{"formula": "Ag8Al3", "sg": "C2/m", "xc": "EAM (force field)", "remark": "without LO-TO splitting", "top optical phonon [cm-1]": 240}
{"formula": "Hf5CN4", "sg": "C2/m, No. 12", "case": "(1 0 0) surface plane, 4.6 Å slab", "xc": "hybrid DFT (HSE06)", "remark": "doubtful", "density of states within about 0.2 eV of the Fermi level [states/eV per atom]": 0.197}
{"formula": "Ga4AlN2As3", "sg": "R3m, No. 160", "case": "v_N^0 (next to 4 Ga), 30-atom supercell, referenced to the pure elements", "xc": "MACE-MPA-0 (machine-learned potential)", "defect formation energy [eV]": 0.87}
{"formula": "Nb2Co3Zn2", "sg": "R-3m", "case": "(11-20) surface, 10.5 Å film", "xc": "DFT (PBEsol)", "surface energy [J/m2]": 2.13}